Calculated properties

DFT (r2SCAN) run on Zn substituting for Cu at the Σ5 (310)[001] symmetric tilt grain boundary in θ-CuAl2, solute coverage 2.2 atoms/nm² (remark: may include another fault beside the boundary; the solute's site lies off the boundary plane) finished: shortest zinc-copper distance = 2.35 Å, shortest zinc-aluminum distance = 2.49 Å, Bader charge of the Zn solute = -1.26 e, grain boundary expansion relative to the clean boundary, measured along the boundary normal = 0.07 Å